{"compound": "3C-silicon carbide", "system": "Cu substitutional on C, +2 charge state with 1 unpaired e⁻, excluding scattering by free carriers", "method": "r2SCAN + T-matrix and Boltzmann transport", "remark": "this method missed its lab check on dopants that give free carriers; the defect's scattering is probably a little low; leaves out scattering by the defect's spin or reorientation; may not be converged in the phonon mesh; rough, as it's largely extrapolated to long waves; rough, as its electronic state depends on the k-points", "phonon thermal conductivity at room temperature and a defect density of 1 × 10²¹ cm⁻³ [W/(m·K)]": 41.6}
{"compound": "β-silicon nitride", "space_group": "No. 176", "system": "Se substitutional on N, site: N 2c (3-fold axis), charge state: -1, 1E20 defects/cc, w/o free-carrier scattering, directional avg.", "method": "HSE06 (partly with r2SCAN force constants) + T-matrix and Boltzmann transport", "remark": "the same calculation in r2SCAN missed its lab check on dopants that give free carriers; the defect's scattering is probably a little low; may not be converged in the phonon mesh; this method makes the pure crystal's conductivity far too high", "lattice thermal conductivity κ_L at room temperature including only the force-constant perturbation of the defect [W/(m·K)]": 107}
{"compound": "zinc oxide (ZnO)", "system": "interstitial C atom, q = +1, spin 1/2, defects at 1×10²⁶ m⁻³, phonon-electron scattering omitted, mean over crystal directions", "method": "PBEsol (partly with r2SCAN force constants) + T-matrix and Boltzmann transport", "remark": "the same calculation in r2SCAN missed its lab check on dopants that give free carriers; the defect's scattering is probably a little low; leaves out scattering by the defect's spin or reorientation; from a small supercell, whose images affect the defect strongly; rough, as an atom is too loosely held to be harmonic", "lattice thermal conductivity at room temperature with a boundary scattering length of 20 nm [W/(m·K)]": 8.22, "lattice thermal conductivity at room temperature with a boundary scattering length of 100 nm [W/(m·K)]": 14.1, "lattice thermal conductivity at room temperature with a boundary scattering length of 1000 nm [W/(m·K)]": 21.4}
{"compound": "cubic diamond (carbon)", "system": "interstitial Na atom, q = -1, without phonon-carrier scattering", "method": "HSE06 (partly with r2SCAN force constants) + T-matrix and Boltzmann transport", "remark": "the same calculation in r2SCAN missed its lab check on dopants that give free carriers; rough, as it's largely extrapolated to long waves; from a small supercell, whose images affect the defect strongly", "phonon thermal conductivity at room temperature and a defect density of 1 × 10²¹ cm⁻³ [W/(m·K)]": 208}
{"compound": "β-Ga2O3", "space_group": "C2/m", "system": "Be on Ga's site, tetrahedral Ga site, charge +1, no free-carrier scattering, 1e20 defects/cm³, axes b < c < a", "method": "r2SCAN + T-matrix and Boltzmann transport", "remark": "this method missed its lab check on dopants that give free carriers; the defect's scattering is probably a little low", "κ_L along a at room temperature [W/(m·K)]": 10.9, "lattice contribution to the thermal conductivity along [010] at room temperature [W/(m·K)]": 17.0, "κ_ph (⊥ ab, T = 300 K) [W/(m·K)]": 14.2}
{"compound": "gallium nitride (GaN)", "system": "Ni substitutional on Ga, charge state -1, 2 unpaired electrons, free-carrier scattering neglected, defect concentration 1 × 10²⁰ cm⁻³, directionally averaged", "method": "HSE06 (partly with r2SCAN force constants) + T-matrix and Boltzmann transport", "remark": "the same calculation in r2SCAN missed its lab check on dopants that give free carriers; leaves out scattering by the defect's spin or reorientation; from a small supercell, whose images affect the defect strongly", "lattice thermal conductivity κ_L at room temperature in the mass-only approximation for defect scattering [W/(m·K)]": 227}
{"compound": "aluminum nitride (AlN)", "system": "Ni substitutional on Al, q = -2, S = 1/2, no electron-phonon scattering, orientational average", "method": "r2SCAN + T-matrix and Boltzmann transport", "remark": "this method missed its lab check on dopants that give free carriers; the defect's scattering is probably a little low; leaves out scattering by the defect's spin or reorientation", "κ_L at room temperature with 1 × 10¹⁷ defects/cm³ [W/(m·K)]": 343, "κ_ph (T = 300 K, n_def = 1 × 10¹⁸ cm⁻³) [W/(m·K)]": 330, "k_L (300 K, defect conc. 1e19 cm⁻³) [W/(m·K)]": 267, "κ_latt(300 K) at a defect concentration of 1×10²⁰ cm⁻³ [W/(m·K)]": 131, "phonon thermal conductivity at room temperature and a defect density of 1 × 10²¹ cm⁻³ [W/(m·K)]": 44.6}
{"compound": "aluminum antimonide (AlSb)", "system": "interstitial H atom, q = +1, without phonon-carrier scattering", "method": "PBEsol (partly with r2SCAN force constants) + T-matrix and Boltzmann transport", "remark": "the same calculation in r2SCAN missed its lab check on dopants that give free carriers; the defect's scattering is probably a little low; rough, as an atom is too loosely held to be harmonic", "κ_L at room temperature with 1 × 10¹⁷ defects/cm³ [W/(m·K)]": 40.7, "κ_ph (T = 300 K, n_def = 1 × 10¹⁸ cm⁻³) [W/(m·K)]": 40.2, "k_L (300 K, defect conc. 1e19 cm⁻³) [W/(m·K)]": 36.5, "κ_latt(300 K) at a defect concentration of 1×10²⁰ cm⁻³ [W/(m·K)]": 23.9, "phonon thermal conductivity at room temperature and a defect density of 1 × 10²¹ cm⁻³ [W/(m·K)]": 10.1}